DFT results

[rev-vdW-DF2//r2SCAN+rVV10] Ag(111) + 13.9 Cl/nm² (adsorbed on the bare surface), removal of one surface atom as Ag(g), 0.86 nm² cell (remark: not checked against measurements; a rebuilt layer, which a real surface needn't reach; an upper bound): E_removal (easiest site found, any ligands from the surface) = 2.91 eV
[RPBE//r2SCAN+rVV10] initially bare α-quartz SiO2(0001), closed by siloxane bridges, after replacing 3.5 O per nm² by 2 F each, removal of one surface atom as SiF4(g), 1.44 nm² cell (remark: not checked against measurements; a rebuilt layer, which a real surface needn't reach; an upper bound): E_removal (easiest site found, any ligands from the surface) = 6.54 eV
[RPBE//r2SCAN+rVV10] Cu(100) + 3.9 Cl/nm² (adsorbed on the bare surface), removal of one surface atom as CuCl2(g), 1.01 nm² cell (remark: not checked against measurements; an upper bound): E_removal (easiest site found, any ligands from the surface) = 3.01 eV
[rev-vdW-DF2//r2SCAN+rVV10] m-ZrO2(-111), initially bare, θ(HF) = 5.3 nm⁻², removal of one surface atom as H2O(g), 1.33 nm² cell (remark: not checked against measurements; a rebuilt layer, which a real surface needn't reach; an upper bound): E_removal (easiest site found, any ligands from the surface) = 1.16 eV
[r2SCAN+rVV10] initially bare Si0.5Ge0.5(100), with buckled dimers (p(2×2)), after adsorbing 0.8 HCl per nm², removal of one surface atom as SiCl(g), 1.23 nm² cell (remark: not checked against measurements; an upper bound; one random arrangement of the alloy): E_removal (easiest site found, any ligands from the surface) = 5.66 eV
[HSE06//r2SCAN+rVV10] initially bare Si(100), with buckled dimers (p(2×2)), after adsorbing 5.1 Cl per nm², removal of one surface atom as SiCl(g), 1.18 nm² cell (remark: not checked against measurements; an upper bound): E_removal (easiest site found, any ligands from the surface) = 5.92 eV
[rev-vdW-DF2//r2SCAN+rVV10] initially bare TiN(100), after replacing 8.4 N per nm² by 2 O each, removal of one surface atom as NO(g), 0.71 nm² cell (remark: not checked against measurements; a rebuilt layer, which a real surface needn't reach; an upper bound): E_removal (easiest site found, any ligands from the surface) = 9.71 eV
[rev-vdW-DF2//r2SCAN+rVV10] Ir(111) + 1.3 N/nm² (adsorbed on the bare surface), removal of one surface atom as Ir(g), 0.76 nm² cell (remark: not checked against measurements; an upper bound): E_removal (easiest site found, any ligands from the surface) = 9.41 eV
[rev-vdW-DF2//r2SCAN+rVV10] rearranged bare monoclinic HfO2(001) after replacement of 11.4 O/nm² with 2 F each, removal of one surface atom as HfF4(g), 1.05 nm² cell (remark: not checked against measurements; a rebuilt layer, which a real surface needn't reach; an upper bound): E_removal (easiest site found, any ligands from the surface) = 5.37 eV
[r2SCAN+rVV10] Cl-substituted a-InGaZnO4 (initially bare, 3.4 O nm⁻² replaced, 2 Cl for each), removal of one surface atom as InCl3(g), 1.16 nm² cell (remark: not checked against measurements; a rebuilt layer, which a real surface needn't reach; an upper bound; one patch of a glass that a learned potential made): E_removal (easiest site found, any ligands from the surface) = 4.47 eV
[r2SCAN+rVV10] pristine GaAs(110) after adsorption of 8.9 HF/nm², removal of one surface atom as GaF(g), 1.35 nm² cell (remark: not checked against measurements; an upper bound): E_removal (easiest site found, any ligands from the surface) = 3.30 eV
[RPBE//r2SCAN+rVV10] AlN(10-10), with one OH on each top Al and one H on each top N, after adsorbing 6.5 HCl per nm², removal of one surface atom as NH3(g), 0.93 nm² cell (remark: not checked against measurements; a rebuilt layer, which a real surface needn't reach; an upper bound; the starting surface has a lower form): E_removal (easiest site found, any ligands from the surface) = 1.47 eV